Simulation summary

Calculations on NaMnCrO4 (Imma) with classical Monte Carlo in a field (on HSE06's couplings and r2SCAN+U's moments) yield a peak volumetric MCE entropy change (ΔB = 5 T) of 86 mJ/(cm³ K) and a maximum magnetic entropy change for a field change of 5 T of 20.4 J/(kg K).